Formula & Symmetry & Case & Method & Remark & Result \\
\hline
ordered In₀.₂₅Ga₀.₅Al₀.₂₅Sb & Cm & +1.5% strain applied along the [100] axis & GGA-PBE & - & E_strained − E_unstrained 1.636 meV/atom; σ (uniaxial, tension positive) 1.130 GPa \\
Pb₃Mg₂S₄Se & R3m & - & GGA-PBE & - & V/N 23.9 A^3/atom \\
GaVCSi & P3m1 & - & revTPSS & - & total magnetic moment per atom 0.13 Bohr magnetons per atom \\
MgCdZnO₃ & P3̄m1 & - & GW (G₀W₀@PBE) & - & calculated direct gap Eg,dir 2.249 eV \\
2H-AgInO₂ & P6₃/mmc & - & DFT-LDA & doubtful: the differences between the cells may be largely numerical noise or rounding & effective mass of electrons 0.30 m_e \\
YCuSe₂ & P2₁/c & - & GGA-PBEsol & - & harmonic average of the effective mass of holes over crystal directions 0.292 m_e \\
In₂O & Pn3̄m & - & GGA-PBE & - & V/N 22.4 A^3/atom \\
ordered In₀.₂₅Ga₀.₇₅Te₀.₂₅Se₀.₇₅ & P3m1 & 3 GPa & PBE+D3(BJ) & - & a-axis lattice constant 3.809 angstrom; c lattice constant 15.80 angstrom; density ρ 5.759 g cm⁻³; mean distance to the closest neighbouring atom 2.510 angstrom; shortest Te nearest-neighbour distance 2.765 angstrom; largest Te–ligand distance in the first coordination shell 2.765 angstrom \\
AlGaHfMoO₈ & Cm & (010) biaxial strain, ε = -1.2% & r2SCAN meta-GGA & - & V/N 12.0 A^3/atom \\
Li₆Sn₅Al & P3m1 & - & GGA-PBE & - & V/N 20.5 A^3/atom \\
YTaO₄ & P2₁ & - & GLLB-SC & - & effective mass of electrons 1.76 m_e \\
ordered Ga₁.₅Al₁.₅NP₂ & Cm & - & DFT-LDA & - & V/N 16.6 A^3/atom \\
In₃P₂Sb & I4̄m2 & - & TPSS & - & V/N 29.3 A^3/atom \\
β-Y2Si2O7 & C2/m & +0.5% uniaxial strain along [010] & PBE0@PBE & - & calculated band gap Eg 7.34 eV \\
zinc-blende InP & - & under biaxial strain of +2% in the (001) plane, other dimensions fixed & rev-vdW-DF2 & - & lowest zone-center optical phonon frequency (negative if imaginary) 272.8 cm-1 \\
ordered Hf₀.₇₅Zr₀.₂₅O₂ & Amm2 & +2% strain applied along the [001] axis & r2SCAN meta-GGA & - & a-axis lattice constant 3.565 angstrom; lattice constant b 7.127 angstrom; c lattice constant 10.58 angstrom; density ρ 9.322 g cm⁻³; mean distance to the closest neighbouring atom 2.048 angstrom; shortest Zr nearest-neighbour distance 2.062 angstrom \\
Sc₂O₃ & R3̄c & - & GGA-PBEsol & doubtful & harmonic average of the effective mass of holes over crystal directions 1.337 m_e \\
Th₃Ge₂ & P4/mbm & (001) biaxial strain, ε = -1.5% & r2SCAN meta-GGA & - & lowest zone-center optical phonon frequency (negative if imaginary) 63.35 cm-1 \\
ZnSn₂GeO₄ & Cm & 8 GPa & GW (G₀W₀@PBEsol) & - & calculated direct gap Eg,dir 1.845 eV \\
Pb6C5Ge & P31m & - & r2SCAN meta-GGA & - & density of electronic states g(E) within roughly 0.4 eV on either side of the Fermi level 0.059 states/eV per atom \\
WReS2Se2 & R3m & - & PBE+D3(BJ) & - & V/N 18.5 A^3/atom \\
In2SiGeO7 & Cm & on the lattice of Y2SiGeO7 & r2SCAN meta-GGA & - & effective mass of electrons 0.29 m_e \\
VPtS₂Se₂ & P3̄m1 & (0001) biaxial strain, ε = +1.6% & vdW-DF-cx & - & density of electronic states g(E) within roughly 0.4 eV on either side of the Fermi level 0.488 states/eV per atom; DOS spin polarization near EF 73.14 %; max. atomic spin moment ms 1.359 Bohr magnetons \\
NbPBr & P6̄m2 & - & PBE+D3(BJ) & - & V/N 19.2 A^3/atom \\